{"formula": "Fr2AsOF5", "sg": "I4mm", "xc": "r2SCAN meta-GGA", "calculated VBM–CBM gap [eV]": 4.00}
{"formula": "triclinic V₃O₄F₂", "sg": "P1̄", "xc": "r2SCAN+U", "stiffness matrix element C24 [GPa]": -38.3, "stiffness matrix element C25 [GPa]": -9.2, "stiffness matrix element C26 [GPa]": -11.0, "stiffness matrix element C34 [GPa]": 7.0, "stiffness matrix element C35 [GPa]": -4.8, "stiffness matrix element C36 [GPa]": 23.7}
{"formula": "rhombohedral La₈Ir₃", "sg": "R3̄", "xc": "r2SCAN meta-GGA", "wavelength at the reflectance minimum [nm]": 480, "dip reflectance [%]": 39}
{"formula": "MnIn2Se2S2", "sg": "R3m", "xc": "r2SCAN+rVV10", "manganese electric field gradient (Vzz) [×10²¹ V/m²]": 6.86, "EFG asymmetry parameter η at the Mn site": 0.05, "magnitude of e²qQ/h at the Mn site [MHz]": 54.7, "maximum manganese nuclear quadrupole resonance (NQR) frequency [MHz]": 16.4}